NF3/fluorinated m-ZrO2(-111) (18.0 F nm⁻²), molecular adsorption, coverage 0.75 nm⁻² | r2SCAN+rVV10 (remark: the surface is metastable, as it has a lower form) | energy cost of deforming the surface to its adsorbed geometry: 0.03 eV | adsorbate preparation energy: 0.01 eV | adsorbate-slab interaction energy, excluding deformation energies: -0.38 eV | non-local van der Waals contribution to the adsorption energy: -0.21 eV | adsorption ΔZPE: 0.03 eV | highest harmonic wavenumber of the adsorbate: 1068 cm^-1
dicobalt hexacarbonyl tert-butylacetylene adsorbed on bare α-Al2O3(0001), molecular adsorption, coverage 0.73 nm⁻² | r2SCAN+rVV10 (remark: a bond of the surface opens) | energy cost of deforming the surface to its adsorbed geometry: 2.88 eV | adsorbate preparation energy: 1.85 eV | adsorbate-slab interaction energy, excluding deformation energies: -6.91 eV | non-local van der Waals contribution to the adsorption energy: -0.84 eV
RuO4 on amorphous SiO2 bearing 4.1 nm⁻² F, molecular adsorption, coverage 0.69 nm⁻² | r2SCAN+rVV10 (remark: one small patch, and a learned potential made the glass; the surface is metastable, as it has a lower form) | energy cost of deforming the surface to its adsorbed geometry: 0.01 eV | adsorbate preparation energy: 0.00 eV | adsorbate-slab interaction energy, excluding deformation energies: -0.52 eV | non-local van der Waals contribution to the adsorption energy: -0.31 eV | adsorption ΔZPE: 0.02 eV | highest harmonic wavenumber of the adsorbate: 986 cm^-1
acetone adsorbed on Si(100)-(2×1), with one Cl on each dimer atom, molecular adsorption, coverage 0.85 nm⁻² | r2SCAN+rVV10 (remark: at best metastable, as a reacted form is lower in r2SCAN+rVV10) | energy cost of deforming the surface to its adsorbed geometry: 0.00 eV | adsorbate preparation energy: 0.00 eV | adsorbate-slab interaction energy, excluding deformation energies: -0.26 eV | non-local van der Waals contribution to the adsorption energy: -0.16 eV
atomic oxygen adsorbed on the clean (0001) facet of Ti, at an adsorbate coverage of 0.84 per square nanometre | r2SCAN+rVV10 (remark: the slab's magnetism is unchecked; the slab's magnetism is probably much exaggerated) | energy cost of deforming the surface to its adsorbed geometry: 0.12 eV | adsorbate-slab interaction energy, excluding deformation energies: -9.01 eV | non-local van der Waals contribution to the adsorption energy: -0.09 eV | adsorption ΔZPE: 0.08 eV | highest harmonic wavenumber of the adsorbate: 549 cm^-1
HBr on the bare molybdenum (110) surface, molecular adsorption, coverage 0.89 nm⁻² | r2SCAN+rVV10 (remark: at best metastable, as a reacted form is lower in r2SCAN+rVV10) | energy cost of deforming the surface to its adsorbed geometry: 0.06 eV | adsorbate preparation energy: 0.04 eV | adsorbate-slab interaction energy, excluding deformation energies: -0.69 eV | non-local van der Waals contribution to the adsorption energy: -0.24 eV | adsorption ΔZPE: 0.02 eV | highest harmonic wavenumber of the adsorbate: 2006 cm^-1
Cl2 adsorbed on amorphous HfO2 with 6.7 OH per nm², coverage 0.84 per nm², intact | r2SCAN+rVV10 (remark: one small patch, and a learned potential made the glass) | energy cost of deforming the surface to its adsorbed geometry: 0.12 eV | adsorbate preparation energy: 0.11 eV | adsorbate-slab interaction energy, excluding deformation energies: -0.91 eV | non-local van der Waals contribution to the adsorption energy: -0.27 eV | adsorption ΔZPE: 0.02 eV | highest harmonic wavenumber of the adsorbate: 381 cm^-1
Ti(OiPr)4 adsorbed on bare InP(110), molecular adsorption, coverage 0.51 nm⁻² | r2SCAN+rVV10 | energy cost of deforming the surface to its adsorbed geometry: 0.22 eV | adsorbate preparation energy: 0.62 eV | adsorbate-slab interaction energy, excluding deformation energies: -2.80 eV | non-local van der Waals contribution to the adsorption energy: -0.81 eV
trimethylindium (TMI) on pristine RuAl(110), molecular adsorption, coverage 1.00 nm⁻² | r2SCAN+rVV10 (remark: at best metastable, as a reacted form is lower in r2SCAN+rVV10) | energy cost of deforming the surface to its adsorbed geometry: 0.52 eV | adsorbate preparation energy: 0.78 eV | adsorbate-slab interaction energy, excluding deformation energies: -2.86 eV | non-local van der Waals contribution to the adsorption energy: -0.54 eV
Ti(NMe2)4 adsorbed on Ru(0001), with a quarter layer of O in hcp hollows (2×2), molecular adsorption, coverage 0.99 nm⁻² | r2SCAN+rVV10 | energy cost of deforming the surface to its adsorbed geometry: 0.70 eV | adsorbate preparation energy: 2.06 eV | adsorbate-slab interaction energy, excluding deformation energies: -5.31 eV | non-local van der Waals contribution to the adsorption energy: -1.41 eV
MeOH adsorbed on Ge(100)-(2×1), with one H on each dimer atom, molecular adsorption, coverage 0.78 nm⁻² | r2SCAN+rVV10 | energy cost of deforming the surface to its adsorbed geometry: 0.00 eV | adsorbate preparation energy: 0.00 eV | adsorbate-slab interaction energy, excluding deformation energies: -0.31 eV | non-local van der Waals contribution to the adsorption energy: -0.17 eV | adsorption ΔZPE: 0.02 eV | highest harmonic wavenumber of the adsorbate: 3780 cm^-1
bis(hexafluoroacetylacetonato)palladium adsorbed on bare Cu(111), molecular adsorption, coverage 0.67 nm⁻² | r2SCAN+rVV10 | energy cost of deforming the surface to its adsorbed geometry: 0.21 eV | adsorbate preparation energy: 2.15 eV | adsorbate-slab interaction energy, excluding deformation energies: -4.41 eV | non-local van der Waals contribution to the adsorption energy: -1.42 eV
NF3 on an initially clean (111) surface of CoSi2, topmost layers Si-Co-Si, molecular adsorption, coverage 0.91 nm⁻² | r2SCAN+rVV10 (remark: at best metastable, as a reacted form is lower in r2SCAN+rVV10) | energy cost of deforming the surface to its adsorbed geometry: 0.00 eV | adsorbate preparation energy: 0.00 eV | adsorbate-slab interaction energy, excluding deformation energies: -0.17 eV | non-local van der Waals contribution to the adsorption energy: -0.13 eV | adsorption ΔZPE: 0.01 eV | highest harmonic wavenumber of the adsorbate: 1033 cm^-1
WOCl4 on freestanding 1L-MoS2, molecular adsorption, coverage 0.72 nm⁻² | r2SCAN+rVV10 | energy cost of deforming the surface to its adsorbed geometry: 0.00 eV | adsorbate preparation energy: 0.00 eV | adsorbate-slab interaction energy, excluding deformation energies: -0.53 eV | non-local van der Waals contribution to the adsorption energy: -0.41 eV | adsorption ΔZPE: 0.01 eV | highest harmonic wavenumber of the adsorbate: 1060 cm^-1
GaMe3 adsorbed on a free monolayer of WS2, molecular adsorption, coverage 0.72 nm⁻² | r2SCAN+rVV10 | energy cost of deforming the surface to its adsorbed geometry: 0.00 eV | adsorbate preparation energy: 0.04 eV | adsorbate-slab interaction energy, excluding deformation energies: -0.53 eV | non-local van der Waals contribution to the adsorption energy: -0.34 eV
MeOH adsorbed on TiN(111), with a full layer of O in the places of the next N, and H on one O in three, molecular adsorption, coverage 1.08 nm⁻² | r2SCAN+rVV10 (remark: an idealized termination) | energy cost of deforming the surface to its adsorbed geometry: 0.11 eV | adsorbate preparation energy: 0.01 eV | adsorbate-slab interaction energy, excluding deformation energies: -0.83 eV | non-local van der Waals contribution to the adsorption energy: -0.17 eV | adsorption ΔZPE: 0.06 eV | highest harmonic wavenumber of the adsorbate: 3476 cm^-1
TiF4 adsorbed on the clean NiAl(110) surface, molecular adsorption, coverage 1.08 nm⁻² | r2SCAN+rVV10 | energy cost of deforming the surface to its adsorbed geometry: 0.42 eV | adsorbate preparation energy: 3.50 eV | adsorbate-slab interaction energy, excluding deformation energies: -5.45 eV | non-local van der Waals contribution to the adsorption energy: -0.35 eV | adsorption ΔZPE: 0.01 eV | highest harmonic wavenumber of the adsorbate: 713 cm^-1
SiH2Cl2 on clean Si0.5Ge0.5(100), p(2×2) reconstruction with asymmetric (buckled) dimers, molecular adsorption, coverage 0.82 nm⁻² | r2SCAN+rVV10 (remark: one random arrangement of the alloy; at best metastable, as a reacted form is lower in r2SCAN+rVV10) | energy cost of deforming the surface to its adsorbed geometry: 0.03 eV | adsorbate preparation energy: 0.02 eV | adsorbate-slab interaction energy, excluding deformation energies: -0.50 eV | non-local van der Waals contribution to the adsorption energy: -0.25 eV | adsorption ΔZPE: 0.01 eV | highest harmonic wavenumber of the adsorbate: 2294 cm^-1
CF2 on AlN(0001) terminated by a 3:1 mix of NH2 and NH3 on the top Al atoms, molecular adsorption, coverage 1.00 nm⁻² | r2SCAN+rVV10 (remark: the slab has an unscreened polarization field; at best metastable, as a reacted form is lower in r2SCAN+rVV10) | energy cost of deforming the surface to its adsorbed geometry: 0.09 eV | adsorbate preparation energy: 0.01 eV | adsorbate-slab interaction energy, excluding deformation energies: -0.40 eV | non-local van der Waals contribution to the adsorption energy: -0.14 eV | adsorption ΔZPE: 0.03 eV | highest harmonic wavenumber of the adsorbate: 1145 cm^-1
HF precursor or reactant on an unpassivated β-Mo2N(001) surface, molecular adsorption, coverage 0.69 nm⁻² | r2SCAN+rVV10 (remark: the surface is metastable, as it has a lower form) | energy cost of deforming the surface to its adsorbed geometry: 0.04 eV | adsorbate preparation energy: 0.08 eV | adsorbate-slab interaction energy, excluding deformation energies: -0.66 eV | non-local van der Waals contribution to the adsorption energy: -0.11 eV | adsorption ΔZPE: 0.02 eV | highest harmonic wavenumber of the adsorbate: 2930 cm^-1
O3 adsorbed on hydroxylated wurtzite ZnO(0001) with 5.6 bridging OH per nm², molecular adsorption, coverage 0.92 nm⁻² | r2SCAN+rVV10 (remark: the gap nearly closes, so it's sensitive to the cell and method; the slab has an unscreened polarization field; a bond of the surface opens) | energy cost of deforming the surface to its adsorbed geometry: 0.78 eV | adsorbate preparation energy: 0.41 eV | adsorbate-slab interaction energy, excluding deformation energies: -2.69 eV | non-local van der Waals contribution to the adsorption energy: -0.21 eV | adsorption ΔZPE: 0.02 eV | highest harmonic wavenumber of the adsorbate: 1033 cm^-1
H2O adsorbed on bare GaAs(110), coverage 0.74 per nm², intact | r2SCAN+rVV10 | energy cost of deforming the surface to its adsorbed geometry: 0.14 eV | adsorbate preparation energy: 0.01 eV | adsorbate-slab interaction energy, excluding deformation energies: -1.12 eV | non-local van der Waals contribution to the adsorption energy: -0.11 eV | adsorption ΔZPE: 0.09 eV | highest harmonic wavenumber of the adsorbate: 3553 cm^-1
SiMe3(OMe) adsorbed on diamond(100)-(2×1), with one H on each dimer atom, molecular adsorption, coverage 0.99 nm⁻² | r2SCAN+rVV10 | energy cost of deforming the surface to its adsorbed geometry: 0.00 eV | adsorbate preparation energy: 0.01 eV | adsorbate-slab interaction energy, excluding deformation energies: -0.43 eV | non-local van der Waals contribution to the adsorption energy: -0.34 eV
NO adsorbed on an amorphous Si3N4 surface carrying 4.3 NH2 and 4.3 NH groups per nm², molecular adsorption, coverage 0.86 nm⁻² | r2SCAN+rVV10 (remark: one small patch, and a learned potential made the glass; the surface is metastable, as it has a lower form) | energy cost of deforming the surface to its adsorbed geometry: 0.02 eV | adsorbate preparation energy: 0.01 eV | adsorbate-slab interaction energy, excluding deformation energies: -0.37 eV | non-local van der Waals contribution to the adsorption energy: -0.14 eV | adsorption ΔZPE: 0.02 eV | highest harmonic wavenumber of the adsorbate: 1816 cm^-1